Crystal & Space group & System & Functional & Remark & Result \\
\hline
LaBaSi$_{2}$ & Cmcm & $\mathrm{N_{i}}$ center & r²SCAN & - & binding energy of one added N atom 0.99 eV; volume that one added N atom takes up 0.7 Å³; change of the cell's net moment with one N atom added 0.07 μB \\
Ga$_{2}$Ta$_{5}$Si & I4/mcm & $\mathrm{N_{i}}$ center & r²SCAN & - & binding energy of one added N atom 1.48 eV; volume that one added N atom takes up 7.4 Å³; change of the cell's net moment with one N atom added 0.00 μB \\
In$_{6}$Li$_{2}$Na & Immm & $\mathrm{N_{i}}$ center & r²SCAN & - & binding energy of one added N atom -0.39 eV; volume that one added N atom takes up 5.0 Å³; change of the cell's net moment with one N atom added 0.00 μB \\
D03 W$_{3}$Ta & - & $\mathrm{N_{i}}$ center & r²SCAN & - & binding energy of one added N atom 0.08 eV; volume that one added N atom takes up 8.0 Å³; change of the cell's net moment with one N atom added 0.00 μB \\
MnScSi$_{2}$ & Pbam & $\mathrm{N_{i}}$ center & r²SCAN & - & binding energy of one added N atom 0.95 eV; volume that one added N atom takes up 3.3 Å³; change of the cell's net moment with one N atom added 0.81 μB \\
Mo$_{3}$C$_{2}$ & R-3c & $\mathrm{N_{i}}$ center & r²SCAN & - & binding energy of one added N atom -0.06 eV; volume that one added N atom takes up 3.0 Å³; change of the cell's net moment with one N atom added 0.00 μB \\
MgB7 & Imma & interstitial N & r²SCAN & may include the filling of a band & binding energy of one added N atom 0.33 eV \\
Ta$_{6}$S & P-1 & $\mathrm{N_{i}}$ center & r²SCAN & - & binding energy of one added N atom 2.61 eV; volume that one added N atom takes up 2.8 Å³; change of the cell's net moment with one N atom added 0.00 μB \\
Zr$_{6}$Hf$_{3}$O & Cmc2$_{1}$ & $\mathrm{N_{i}}$ center & r²SCAN & - & binding energy of one added N atom 4.20 eV; volume that one added N atom takes up 3.6 Å³; change of the cell's net moment with one N atom added 0.00 μB \\
AlY$_{3}$N & Pm-3m & $\mathrm{N_{i}}$ center & r²SCAN & - & binding energy of one added N atom 1.79 eV; volume that one added N atom takes up 3.2 Å³; change of the cell's net moment with one N atom added 0.00 μB \\
RuAlO$_{4}$ & P2$_{1}$/c & $\mathrm{N_{i}}$ center & r²SCAN & with the framework broken & binding energy of one added N atom -3.31 eV \\
FeMnSi$_{2}$ & P2$_{1}$ & $\mathrm{N_{i}}$ center & r²SCAN & - & binding energy of one added N atom -1.76 eV; volume that one added N atom takes up 9.5 Å³; change of the cell's net moment with one N atom added -1.5 μB \\
Nb$_{5}$HfC$_{4}$ & C2/m & $\mathrm{N_{i}}$ center & r²SCAN & - & binding energy of one added N atom 2.86 eV; volume that one added N atom takes up 0.8 Å³; change of the cell's net moment with one N atom added 0.00 μB \\
FeMn$_{2}$Ge$_{3}$ & Cmmm & $\mathrm{N_{i}}$ center & r²SCAN & - & binding energy of one added N atom -1.50 eV; volume that one added N atom takes up 10.4 Å³; change of the cell's net moment with one N atom added 1.26 μB \\
Hf3Si & P42/n & interstitial N & r²SCAN & - & binding energy of one added N atom 2.55 eV; volume that one added N atom takes up 5.1 Å³; change of the cell's net moment with one N atom added 0.00 μB \\
Y$_{4}$Si$_{3}$ & I-43d & $\mathrm{N_{i}}$ center & r²SCAN & - & binding energy of one added N atom 1.07 eV; volume that one added N atom takes up 6.9 Å³; change of the cell's net moment with one N atom added 0.00 μB \\
RuMgO$_{4}$ & P2/c & $\mathrm{N_{i}}$ center & r²SCAN & may include the filling of a band & binding energy of one added N atom -2.10 eV \\
tetragonal HfNbO4 & I4_1md, tetragonal & N_i & r²SCAN & - & binding energy of one added N atom -0.57 eV; volume that one added N atom takes up -10.8 Å³; change of the cell's net moment with one N atom added 1 μB \\
Ti$_{5}$P$_{3}$ & Pnma & $\mathrm{N_{i}}$ center & r²SCAN & - & binding energy of one added N atom 0.78 eV; volume that one added N atom takes up 11.7 Å³; change of the cell's net moment with one N atom added 0.00 μB \\
NiTiP & Pnma & $\mathrm{N_{i}}$ center & r²SCAN & - & binding energy of one added N atom -1.51 eV; volume that one added N atom takes up 9.4 Å³; change of the cell's net moment with one N atom added 0.00 μB \\
Ga$_{2}$CuLa & Cmmm & $\mathrm{N_{i}}$ center & r²SCAN & - & binding energy of one added N atom 1.20 eV; volume that one added N atom takes up 1.1 Å³; change of the cell's net moment with one N atom added 0.00 μB \\
Sr3Al5 & P63/mmc & interstitial N & r²SCAN & in a cell of 16 atoms & binding energy of one added N atom 1.42 eV; volume that one added N atom takes up -3.0 Å³ \\
trinickel boride & Pnma & $\mathrm{N_{i}}$ center & r²SCAN & - & binding energy of one added N atom -1.03 eV; volume that one added N atom takes up 7.5 Å³; change of the cell's net moment with one N atom added 0.00 μB \\
Al$_{6}$Cr & Cmcm & $\mathrm{N_{i}}$ center & r²SCAN & - & binding energy of one added N atom 1.30 eV; volume that one added N atom takes up 10.4 Å³; change of the cell's net moment with one N atom added 0.02 μB \\
YGdO$_{2}$ & P6$_{3}$/mmc & $\mathrm{N_{i}}$ center & r²SCAN & - & binding energy of one added N atom 2.29 eV; volume that one added N atom takes up 3.0 Å³; change of the cell's net moment with one N atom added 0.52 μB \\
Pt$_{3}$Ni$_{2}$ & P-1 & $\mathrm{N_{i}}$ center & r²SCAN & - & binding energy of one added N atom -1.31 eV; volume that one added N atom takes up 7.9 Å³; change of the cell's net moment with one N atom added -3.15 μB \\
Ti$_{6}$N & P-31m & $\mathrm{N_{i}}$ center & r²SCAN & - & binding energy of one added N atom 4.28 eV; volume that one added N atom takes up 2.9 Å³; change of the cell's net moment with one N atom added 0.00 μB \\
Ba2Pd9Sb3 & C2/c & interstitial N & GGA-PBEsol & - & binding energy of one added N atom -1.54 eV; volume that one added N atom takes up 2.8 Å³; change of the cell's net moment with one N atom added 0.00 μB \\
Hf$_{5}$N$_{4}$ & R-3m & $\mathrm{N_{i}}$ center & r²SCAN & - & binding energy of one added N atom 4.21 eV; volume that one added N atom takes up 0.0 Å³; change of the cell's net moment with one N atom added 0.00 μB \\
sapphire (aluminum(III) oxide) & - & $\mathrm{N_{i}}$ center & r²SCAN & - & binding energy of one added N atom -7.12 eV; volume that one added N atom takes up 11.0 Å³; change of the cell's net moment with one N atom added 1 μB \\
Y$_{8}$Si$_{11}$ & Imm2 & $\mathrm{N_{i}}$ center & r²SCAN & - & binding energy of one added N atom 0.79 eV; volume that one added N atom takes up 4.4 Å³; change of the cell's net moment with one N atom added 0.00 μB \\
Zr$_{6}$P$_{2}$O & C2/m & $\mathrm{N_{i}}$ center & r²SCAN & - & binding energy of one added N atom 4.28 eV; volume that one added N atom takes up 0.7 Å³; change of the cell's net moment with one N atom added 0.00 μB \\